single Zn adatom on a WS₂ monolayer by transition-state theory on HSE06//r²SCAN+rVV10 with r²SCAN+rVV10's prefactor (remark: the same calculation in r2SCAN+rVV10 missed its lab check on barriers; only a scale, as the barrier is under 3 kT) → rate per path of hopping in the easiest direction (25 °C) 5.7e+11 s⁻¹, rate per path of hopping in the easiest direction (100 °C) 5.8e+11 s⁻¹, rate per path of hopping in the easiest direction (250 °C) 5.9e+11 s⁻¹, rate per path of hopping in the easiest direction (400 °C) 6e+11 s⁻¹